DFT results

Compound	Space group	Theory	Result
AuF	P2_1/m	r2SCAN+rVV10	C46 -24.8 GPa
Ti8MnAl2	Immm	DFT (r2SCAN)	C44 48.4 GPa; C55 75.2 GPa; C66 57.4 GPa
LiErS2	R-3m	DFT (r2SCAN)	C11 127 GPa; C12 33.2 GPa; C13 22.8 GPa; C33 82.3 GPa; C44 22.8 GPa; C14 -5.5 GPa
IrPd3Zn4	P4/mmm	DFT (r2SCAN)	C11 200 GPa; C12 182 GPa; C13 143 GPa; C33 245 GPa; C44 90.6 GPa; C66 104 GPa
C12H12N2S2	P2_1	r2SCAN+rVV10	C46 -0.6 GPa
SrLaCrSnO6	Pc	r2SCAN+U	C11 295 GPa; C12 124 GPa; C13 130 GPa; C22 270 GPa; C23 98.0 GPa; C33 294 GPa
La4Rh2Au5	P2/m	DFT (r2SCAN)	C11 133 GPa; C12 54.5 GPa; C13 67.2 GPa; C22 102 GPa; C23 46.7 GPa; C33 71.9 GPa
AgIn5Te8	P-42m	r2SCAN+rVV10	C11 42.3 GPa; C12 27.4 GPa; C13 22.0 GPa; C33 38.9 GPa; C44 18.6 GPa; C66 24.4 GPa